| crystal | space group | system | method | remark | result |
|---|---|---|---|---|---|
| gas-phase reaction MoCl3(OiPr)2 → MoCl2(OiPr)2 + Cl | - | - | PBE0-D3(BJ) | - | length of the Mo-Cl bond to the dissociating ligand before dissociation 2.376 angstrom; Wiberg-Mayer bond order to the leaving group (total) 0.66; relaxed force constant of the bond that breaks 153 N/m; net charge on the dissociating ligand in the undissociated reactant from Bader analysis -0.58 e; De to unrelaxed fragments 376 kJ/mol |
| second transition state in the aqueous cleavage of the In-N bond of [In(OH)3-NH2]⁻ (a cluster model of InN in an alkali) by F⁻ | - | 3 further explicit waters, etchant at 1 mol/L, a path on which the metal first binds the new group; at this point: In-N breaks | ωB97M-V/SMD//B3LYP-D4 | continuum solvation is poor at so high a charge | Wiberg index of the scissile In–N bond to the leaving group 0.13; intrinsic atomic orbital partial charge on the central indium atom 1.50 e; partial charge on the leaving nitrogen from intrinsic atomic orbital analysis -0.84 e |
| layered hexagonal GaN co-doped with 8.33 cat% Sr and 8.33 cat% Zr, held flat | - | stress-free, one quasi-random Ga40Sr4Zr4N48 cell | HSE06 on r²SCAN+rVV10 geometries | not checked against measurements | valence band edge relative to the wurtzite VBM, with levels aligned at the anions 0.31 eV; conduction band minimum relative to that of the wurtzite phase, anion-aligned -0.12 eV |
| wurtzite gallium nitride | - | point defect Sb_N, net spin 1 μB at charge +1 and 0 μB at charge 0 | DFT-r2SCAN | such barriers missed their lab check, and real ones can be far lower | classical barrier for electron capture at charge state +1 (configuration-coordinate diagram) 0.87 eV; nonradiative electron capture barrier in the Marcus approximation, charge state +1 before capture 1.15 eV; Eb (Marcus), hole capture, q = 0 0.01 eV |
| amorphous Al2O3 surface with an OH density of 7.2 nm⁻² | - | acetylacetone (enol) adsorbed, 1.11 nm² cell | ωB97M-V//r²SCAN+rVV10 | not checked against measurements; one patch of a glass that a learned potential made; the slab has a lower form | E_ads of the molecule (negative = bound) -1.50 eV |
| amorphous Si3N4 functionalized with NH2 (4.3/nm²) and NH (4.3/nm²) | - | etch step (*N)2SiF2 + H2O(g) → (*N)SiF2(OH) + *NH (H2O breaking the Si-N back bond; once the site has reacted with 1 HF; the site also has a dative bond to *NH), at the Si that starts bonded to F at 1.64, F at 1.68, N at 1.86, N at 1.96 and N at 1.97 Å, whose 1.96 Å bond breaks, 1.16 nm² cell | HSE06-D3(BJ)//r²SCAN+rVV10 | one patch of a glass that a learned potential made; one site of one small amorphous model; the saddle covers only a later part of the step; the surface is metastable, as it has a lower form | calculated E_gap (thin slab, incl. surface states, TS) 4.22 eV |
| NiNbP2 | Pnma | r2SCAN structure, axes b < a < c | r²SCAN + spin-orbit coupling + Boltzmann transport with a constant mean free path | the same calculation in r2SCAN missed its lab check | ordinary Hall coefficient R0 at 295 K in a weak field parallel to a (negative for electron-like carriers) 8.73 ×10⁻¹⁰ m³/C; ordinary Hall coefficient R0 at 295 K in a weak field parallel to b (negative for electron-like carriers) 2.79 ×10⁻¹⁰ m³/C; low-field ordinary RH (295 K, H ∥ c) 0.439 ×10⁻¹⁰ m³/C; directional mean of the ordinary Hall coefficient for ωcτ ≪ 1 at 295 K (RH < 0 for electrons) 3.99 ×10⁻¹⁰ m³/C |
| diplatinum silicide (Pt2Si) | I4/mmm | - | r²SCAN + defect scattering theory | not checked against measurements; this defect holds the excess only below a site fraction of about 1e-02 at 400 °C; spin-orbit coupling would change it | off-stoichiometry residual resistivity coefficient per at.% Si excess, for Si-rich material with V_Pt vacancies at low defect concentration 20.3 μΩ·cm |
| α-cristobalite SiO2(101) surface with 4.9 single silanol groups per nm² | - | C atom (in C6H17N2OZr; bonded to 3 H and N; C-N 1.44 Å) of the adsorbed product of the step O-Zr(NEtMe)3* + H2O → O-Zr(NEtMe)2(OH)* + HNEtMe (earlier: Zr(NEtMe)4 binds at O-H and loses NEtMe as HNEtMe), coverage 0.61 per nm² | r²SCAN on r²SCAN+rVV10 geometries | the product may have lower forms | ground-state q_Bader(C) 0.39 e; q_Bader(C) with the core hole (hole charge included) -0.74 e; ΔN_Bader of the adsorbate (core-hole state minus ground state, overestimates charge transfer) 0.09 |
| interstitial F in amorphous In-Zn oxide (In:Zn = 2:1) | - | Fermi level at the conduction band minimum, against ½F2 | DFT-HSE06 | a learned potential made the glass; not checked against measurements | σ(E_f) over sites, q = -1 0.29 eV |
| the gas-phase ion-pair formation e⁻ + CHFClBr → CHFCl⁺ + Br⁻ + e⁻ | - | - | r²SCAN-D4//ωB97X-D3(BJ) | not checked against measurements | thermodynamic threshold (T = 0 K) 7.84 eV |
| amorphous InGaZnO4 quenched at 270 K/ps | - | O atom (bonded to 2 Ga and 1 Zn; 3.43 Å from the defect) at interstitial H (charge -1; as a hydroxyl; nearest metals Zn at 2.4 Å, Zn at 2.5 Å, In at 2.7 Å, In at 2.8 Å and Ga at 3.2 Å) | LAK on r²SCAN geometries | such values missed their lab check; a learned potential made the glass; metals trap two of the electrons, and in HSE06 such forms are almost never as stable as charge +1 | NQCC C_Q for ¹⁷O 3.66 MHz |